We ran DFT-r2SCAN on the (011) face of orthorhombic NiGe (Pnma, No. 62) (spin polarization neglected) and found that its surface energy is 1.32 J/m2.